Simulation summary

- YGa5 [P6/mmm]: DFT (PBE) electronic DOS in a window of about ±0.2 eV centered on the Fermi energy 0.520 states/eV per atom
- Li2NbOsS6 [R-3], at 2 GPa: DFT (PBE) electronic DOS in a window of about ±0.2 eV centered on the Fermi energy 0.695 states/eV per atom
- Fe3Sn [P6_3/mmc], spins alternating (0001) planes: r2SCAN meta-GGA electronic DOS in a window of about ±0.2 eV centered on the Fermi energy 0.727 states/eV per atom, largest local magnetic moment (spin contribution) 2.506 Bohr magnetons [observed: Fe3Sn (D0_19, P63/mmc): ordered moment 2.27 μB (for Fe, 77 K)]
- lanthanum monogermanide [Pnma]: DFT (PBE) electronic DOS in a window of about ±0.2 eV centered on the Fermi energy 0.855 states/eV per atom